Simulation summary

Formula & Space group & System & Functional & Remark & Result & observed \\
\hline
cubic boron nitride & - & Fe at the B position, site fraction 1/27 & DFT (r2SCAN) & - & theoretical max. energy gap near E$_{F}$ 1.411 eV; theoretical occupied-unoccupied gap 1.087 eV & undoped BN (zincblende, F-43m): band gap 6.4 eV (300 K) \\
ScSb5Se3Te6 & P1 & - & rVV10 & - & theoretical max. energy gap near E$_{F}$ 0.469 eV; theoretical occupied-unoccupied gap 0.469 eV & - \\
ZnSnPSb & Cc, #9 & - & hybrid DFT (HSE06) & - & theoretical max. energy gap near E$_{F}$ 0.881 eV; theoretical occupied-unoccupied gap 0.881 eV & - \\
SrPdF$_{6}$ & R$\bar{3}$, #148 & neutral H at an interstitial site, periodic cell with 32 atoms & PBE0 & - & theoretical max. energy gap near E$_{F}$ 3.728 eV; theoretical occupied-unoccupied gap 3.728 eV; cell spin magnetic moment 1 μ_B; largest atomic spin magnetic moment 0.664 μ_B & - \\
ordered CdSe$_{0.5}$Te$_{0.5}$ & Cm, #8 & In at the Cd position (site 3 of 4), site fraction 1/16 & r2SCAN+D3(BJ)-ATM & - & theoretical max. energy gap near E$_{F}$ 0.729 eV; theoretical occupied-unoccupied gap 0.000 eV & - \\
In$_{5}$SnSb$_{3}$Te & P1, #1 & - & hybrid DFT (HSE06) & - & theoretical max. energy gap near E$_{F}$ 0.302 eV; theoretical occupied-unoccupied gap 0.302 eV & - \\
Bi2Ge3O9 & P63/m & S substituting for O (next to 1 Ge), 1 in 18 & HISS & - & theoretical max. energy gap near E$_{F}$ 4.822 eV; theoretical occupied-unoccupied gap 4.822 eV & - \\
RbNaO & P4/nmm, #129 & neutral Rb-site vacancy, periodic cell with 24 atoms & DD-r2SCANH & - & theoretical max. energy gap near E$_{F}$ 2.821 eV; theoretical occupied-unoccupied gap 1.590 eV; cell spin magnetic moment 1 μ_B; largest atomic spin magnetic moment 0.694 μ_B & - \\
ordered AlSCl$_{0.5}$Br$_{0.5}$ & Cm, #8 & N at the S position (site 2 of 2), site fraction 1/12 & DFT (LDA) & - & theoretical max. energy gap near E$_{F}$ 3.042 eV; theoretical occupied-unoccupied gap 0.000 eV & - \\
CuAsF$_{5}$ & C2/c, #15 & O at the F position (next to 1 As), site fraction 1/20 & HSE06+D3(BJ) & not the ground state; doubtful & theoretical max. energy gap near E$_{F}$ 1.828 eV & - \\
LaSbO4 & C2/c & Sr substituting for La, 1 in 8 & hybrid DFT (HSE06) & - & theoretical max. energy gap near E$_{F}$ 3.336 eV; theoretical occupied-unoccupied gap 0.287 eV; cell spin magnetic moment 1 μ_B; largest atomic spin magnetic moment 0.390 μ_B & - \\
Ag$_{2}$CdGeTe$_{4}$ & I$\bar{4}$, #82 & neutral Ag-site vacancy (site 1 of 2), periodic cell with 32 atoms & hybrid DFT (HSE06) & - & theoretical max. energy gap near E$_{F}$ 0.908 eV; theoretical occupied-unoccupied gap 0.000 eV & - \\
YInSe$_{3}$ & P3m1, #156 & Te at the Se position (next to 1 In), site fraction 1/27 & N12 & - & theoretical max. energy gap near E$_{F}$ 0.485 eV; theoretical occupied-unoccupied gap 0.485 eV & - \\
ordered AlP$_{0.25}$As$_{0.25}$Sb$_{0.5}$ & P3m1, #156 & - & r2SCAN+D3(BJ)-ATM & - & theoretical max. energy gap near E$_{F}$ 0.782 eV; theoretical occupied-unoccupied gap 0.782 eV & - \\
ordered Ga$_{0.5}$Al$_{0.5}$P$_{0.75}$As$_{0.25}$ & P1, #1 & neutral As-on-P antisite defect (site 5 of 6), periodic cell with 32 atoms & MN12-SX & - & theoretical max. energy gap near E$_{F}$ 2.038 eV; theoretical occupied-unoccupied gap 2.038 eV & - \\
Mo$_{3}$SnS$_{5}$Se$_{3}$ & P3m1, #156 & - & HSE06+D3(BJ) & - & theoretical max. energy gap near E$_{F}$ 0.415 eV; theoretical occupied-unoccupied gap 0.415 eV & - \\
Ca$_{2}$CdBi$_{2}$ & Cmc2$_{1}$, #36 & Hg at the Cd position, site fraction 1/6 & hybrid DFT (HSE06) & - & theoretical max. energy gap near E$_{F}$ 0.391 eV; theoretical occupied-unoccupied gap 0.391 eV & - \\
K$_{2}$CuIrH$_{6}$ & P$\bar{3}$m1, #164 & - & DFT (r2SCAN) & - & theoretical max. energy gap near E$_{F}$ 2.026 eV; theoretical occupied-unoccupied gap 2.026 eV & - \\
MgSc$_{2}$SnO$_{6}$ & R3, #146 & - & r2SCANh & - & theoretical max. energy gap near E$_{F}$ 5.510 eV; theoretical occupied-unoccupied gap 5.510 eV & - \\
ScAgSe2 & R3m & As substituting for Se (6-fold site), 1 in 14 & hybrid DFT (HSE06) & doubtful: the run may have ended in a false, metastable or unconverged electronic or spin state & theoretical max. energy gap near E$_{F}$ 1.498 eV; theoretical occupied-unoccupied gap 0.000 eV & - \\
Ra$_{2}$MgSb$_{2}$ & Ibam, #72 & - & hybrid DFT (HSE06) & - & theoretical max. energy gap near E$_{F}$ 1.302 eV; theoretical occupied-unoccupied gap 1.302 eV & - \\
PbCd$_{3}$S$_{4}$ & Pm, #6 & neutral Cd-site vacancy (site 1 of 3), periodic cell with 32 atoms & DSH & doubtful & theoretical max. energy gap near E$_{F}$ 1.193 eV & - \\
CdHg$_{2}$Te$_{3}$ & I$\bar{4}$m2, #119 & Au at the Hg position, site fraction 1/10 & hybrid DFT (HSE06) & - & theoretical max. energy gap near E$_{F}$ 0.336 eV; theoretical occupied-unoccupied gap 0.000 eV & - \\
Cs2SrCdAs2 & P-4m2 & Rb substituting for Cs, 1 in 8 & revPBE0 & - & theoretical max. energy gap near E$_{F}$ 1.805 eV; theoretical occupied-unoccupied gap 1.805 eV & - \\
BaAu$_{2}$SiSe$_{4}$ & I222, #23 & Sn at the Si position, site fraction 1/4 & HISS & - & theoretical max. energy gap near E$_{F}$ 1.828 eV; theoretical occupied-unoccupied gap 1.828 eV & - \\
InClBr$_{2}$ & P1, #1 & I at the Cl position (site 2 of 2), site fraction 1/8 & SCAN+rVV10 & - & theoretical max. energy gap near E$_{F}$ 2.843 eV; theoretical occupied-unoccupied gap 2.843 eV & - \\
Ca$_{3}$Lu$_{4}$O$_{9}$ & R3, #146 & - & hybrid DFT (HSE06) & - & theoretical max. energy gap near E$_{F}$ 5.379 eV; theoretical occupied-unoccupied gap 5.379 eV & - \\
In$_{2}$GaP$_{3}$ & P2$_{1}$, #4 & - & hybrid DFT (HSE06) & - & theoretical max. energy gap near E$_{F}$ 1.674 eV; theoretical occupied-unoccupied gap 1.674 eV & - \\
NiZrF$_{6}$ & R$\bar{3}$, #148 & neutral Ni-site vacancy, periodic cell with 32 atoms & MN15 & doubtful: the run may have ended in a false, metastable or unconverged electronic or spin state & theoretical max. energy gap near E$_{F}$ 2.751 eV; cell spin magnetic moment 4 μ_B; largest atomic spin magnetic moment 1.233 μ_B & - \\
SnGe$_{2}$Si$_{9}$ & R3, #146 & N at the Ge position (site 2 of 2), site fraction 1/8 & DFT-PBEsol & doubtful & theoretical max. energy gap near E$_{F}$ 0.381 eV & - \\
CdHg$_{3}$Zn$_{2}$S$_{6}$ & P3m1, #156 & neutral S-site vacancy (site 1 of 6), periodic cell with 36 atoms & DFT (r2SCAN) & - & theoretical max. energy gap near E$_{F}$ 0.840 eV; theoretical occupied-unoccupied gap 0.840 eV & - \\
In$_{2}$GaAl$_{3}$Sb$_{6}$ & P1, #1 & neutral In-site vacancy, periodic cell with 36 atoms & hybrid DFT (HSE06) & - & theoretical max. energy gap near E$_{F}$ 0.959 eV; theoretical occupied-unoccupied gap 0.000 eV & - \\